Computed values

Q: What does PBEsol give for a (010) slab of Sc6PtSe5 in C2/m, No. 12 (17.2 Å thick layer)?
A: The mean density of states in a window of roughly ±0.2 eV centred on E_F is 0.446 states/eV per atom.

Task: estimate the SevenNet-0 (machine-learned potential) result for FeB4 in Pnnm.
Answer: Voigt–Reuss–Hill shear modulus 58.79 GPa, modulus of elasticity (Hill average) 160.6 GPa, ν_VRH 0.366, longitudinal acoustic velocity (polycrystalline average) 7.789 km s⁻¹, polycrystalline transverse sound velocity 3.580 km s⁻¹ and Debye temperature from elastic constants 622.7 K

Task: estimate the PBEsol result for a neutral Mn vacancy (8-fold site) in Mn4FeGe3 in P-31m (32-atom cell, from the pure elements).
Answer: formation energy E_f 0.59 eV

Q: What does TM give for NiInSn in F-43m, No. 216?
A: The mean density of states in a window of roughly ±0.4 eV centred on E_F is 0.399 states/eV per atom.

Q: What does HSE06 give for a slab cut parallel to the (10-10) plane of Y6GaAs2 (slab thickness of about 14 Å, indexed in the ordered cell, Y atoms nearest the surface replaced with La)?
A: The workfunction is 2.73 eV.

Q: What does PBEsol give for a (010) slab of Ba4Sr2Ca3 in C2/m, No. 12 (7.0 Å thick layer)?
A: The mean density of states in a window of roughly ±0.2 eV centred on E_F is 1.762 states/eV per atom.

Q: What does r2SCAN give for the (001) surface of NaFeGe2O6 in C2/c (7.9 Å film) (remark: not the ground state)?
A: The IP is 6.51 eV.

Q: What does PET-MAD-S 1.6 (machine-learned potential) give for the neutral point defect Va_Te in Ge2SeTe in R3m, No. 160 (relative to the pure elements, supercell of 28 atoms) (remark: doubtful: it includes the strain energy of another functional's geometry)?
A: The formation energy E_f is 2.36 eV.

Task: estimate the r2SCAN result for La2PAs in R-3m, No. 166.
Answer: volume per atom 28.8 Å^3/atom

Task: estimate the PBEsol+DMFT result for Nb2CrFe3 in R-3m.
Answer: largest long-lived d-shell local moment in the paramagnetic state 0.403 Bohr magnetons and largest instantaneous d-shell magnetic moment 1.980 Bohr magnetons

Task: estimate the vdW-DF result for the (010) surface of YSc5P6 in C2/m (5.6 Å film).
Answer: workfunction 4.05 eV

Q: What does r²SCAN+rVV10 give for a (110) slab of Zr4VCN4 in I4mm, No. 107 (6.8 Å thick layer)?
A: The workfunction is 2.61 eV.

Task: estimate the MACE-MPA-0 (machine-learned potential) result for the neutral point defect Va_O in ScCu2O4 in I41/a, No. 88 (relative to the pure elements, supercell of 28 atoms).
Answer: formation energy E_f 1.93 eV

Task: estimate the r2SCAN result for Ra2ZrSnO6 in Fm-3m, No. 225.
Answer: lattice parameter along the a axis 8.419 Å

Task: estimate the optB88-vdW result for a (110) slab of Hf3TaRh2 in P4/mmm, No. 123 (9.2 Å thick layer).
Answer: mean density of states in a window of roughly ±0.2 eV centred on E_F 0.791 states/eV per atom

Q: What does HSE12s give for Ir2Ni5Ga in Fmmm?
A: The calculated band gap is 0.00 eV.